| crystal | system | functional | remark | ensemble-mean change over 7 quenched samples in the average O 1s minus In 3d binding-energy separation relative to crystalline In2O3 [eV] | change in the average core-level binding-energy difference O 1s minus In 3d from crystalline In2O3, minimum among 7 quenched samples [eV] | highest value over 7 quenched samples of the change in the mean O 1s less In 3d binding-energy difference relative to crystalline In2O3 [eV] | spread (1 SD) of the change in the mean O 1s − In 3d core-level binding energy separation among 7 quenched structures [eV] | ensemble-mean change over 7 quenched samples in the average O 1s minus Zn 2p binding-energy separation relative to crystalline ZnO [eV] | change in the average core-level binding-energy difference O 1s minus Zn 2p from crystalline ZnO, minimum among 7 quenched samples [eV] |
|---|---|---|---|---|---|---|---|---|---|
| amorphous InZnO_x (In/Zn = 5/1) | defect-free | LAK ΔSCF on r2SCAN geometries | such values missed their lab check; a learned potential made the glass | -0.16 | -0.20 | -0.12 | 0.03 | -0.52 | -0.62 |